Calculated properties

Task: estimate the mBJ result for a neutral H_i center in GaBP2 [P-4m2, No. 115] (periodic cell with 32 atoms).
Answer: calculated widest gap near the Fermi level 0.827 eV and calculated gap between filled and empty levels 0.827 eV

Q: What does vdW-DF3-opt1 give for a neutral Va_In center in LaY2In [I-4m2, No. 119] (36-site supercell, all Δμ = 0 relative to the elemental phases) (remark: doubtful: it includes the strain energy of another functional's geometry)?
A: The defect formation energy is 3.09 eV.

Q: What does HSE12 give for a (101)-oriented LaY5Al4 surface [P4/mmm, No. 123] (thickness t = 10.5 Å) (remark: doubtful: it includes the strain energy of another functional's geometry)?
A: The surface energy is 1.26 J/m².

Task: estimate the HSE06 result for a (110)-oriented Ba3Ga4Si2 surface [C2/m, No. 12] (thickness t = 8.1 Å).
Answer: work function 3.24 eV